DFT results

Calculations on Co (space group Im3̄m) with r2SCAN meta-GGA yield a density of 8.92 g/cm³, an energy above competing phases of -6 meV/atom, a cohesive energy of 4.73 eV/atom and a states at Fermi level of 0.93 per eV per atom. In the lab, Co (P63/mmc) shows a cohesive energy of 4.4 eV per atom (298 K). In the lab, Co (α) shows a density of 8.9 g/cm³ (293 K).
With r2SCAN meta-GGA, we obtain for Sr₃MgZn₃ (space group Cmcm) a largest atomic moment of 0.03 μB, a magnetisation of 0.02 T and a size of the spin polarisation at Fermi level of 0.00 %.
Calculations on Nd₅CoTe₂ (space group Pbam) with r2SCAN+DMFT at 600 K with a fixed double counting yield a resistivity's change with a tenth of the assumed scattering rate of 86 %.
With r2SCAN+rVV10, we obtain for ThNCl (space group P4/nmm) a density of 8.10 g/cm³, an energy above competing phases of -327 meV/atom and a cohesive energy of 6.67 eV/atom.
With r2SCAN meta-GGA, we obtain for Na₄CrO₅ (space group I4) a shear modulus of 33 GPa and a Young's modulus of 82 GPa.
With G0W0@r2SCAN, we obtain for α-PdSn₂ a lifetime of electrons at 2 eV by G0W0 of 11.9 fs, an inelastic mean free path of electrons at 2 eV by G0W0 of 9.6 nm, an inelastic mean free path of electrons at 5 eV by G0W0 of 1.8 nm, a lifetime of holes at 2 eV by G0W0 of 16.4 fs and an inelastic mean free path of holes at 2 eV by G0W0 of 6.2 nm.
Calculations on Na2ZnSiTe4 (space group I-42m) with derived from AMSET without the carriers' screening of phonons (r2SCAN's bands fitted to HSE06's, with spin-orbit coupling), and from the phonons' Boltzmann equation (r2SCAN+rVV10) yield a peak figure of merit with holes at 900 K for the lattice scaled from 300 K of 1.77.
Calculations on niningerite (MgS) with r2SCAN meta-GGA yield a density of 2.66 g/cm³, an energy above competing phases of -842 meV/atom and a cohesive energy of 4.01 eV/atom. Measurements on it find a density of 2.68 g/cm³ (cubic, 298 K) and a cohesive energy of 185 kcal/mol (six-coordinate structure).
With r2SCAN meta-GGA, we obtain for MnCo₂Ga₄ (space group R3̄m) a theoretical band gap of 0.00 eV.
Calculations on coloradoite (HgTe) with r2SCAN+rVV10 yield a density of 7.84 g/cm³, an energy above competing phases of -157 meV/atom, a cohesive energy of 1.78 eV/atom and a states at Fermi level of 0.00 per eV per atom. Experiment gives it a density of 8.08 g/cm³ (zincblende) and a cohesive energy of 295 kJ/mol, or 1.53 eV per atom (heats of formation).
With r2SCAN+rVV10, we obtain for SrCaZn (space group P4/nmm) a volume of 33.1 Å³ per atom.
With Boltzmann equation in r2SCAN+rVV10, with Se's mass set to 240, we obtain for InAsSe (space group Pnma) (temperature: 300, mass of: Se, mass: 240.0) a mean lattice thermal conductivity at 300 K by the Boltzmann equation in r2SCAN, with one element's mass changed of 4.47 W/(m K), a lattice thermal conductivity in its best direction at 300 K by the Boltzmann equation in r2SCAN, with one element's mass changed of 9.18 W/(m K), a lattice thermal conductivity in its worst direction at 300 K by the Boltzmann equation in r2SCAN, with one element's mass changed of 0.93 W/(m K), a ratio of the best direction's lattice thermal conductivity to the worst's at 300 K by the Boltzmann equation in r2SCAN, with one element's mass changed of 9.85, a mean lattice thermal conductivity with one isotope of each element at 300 K by the Boltzmann equation in r2SCAN, with one element's mass changed of 4.58 W/(m K) and a mean width of the phonons, as a share of their frequency, at 300 K by the Boltzmann equation in r2SCAN, with one element's mass changed of 1.09 %.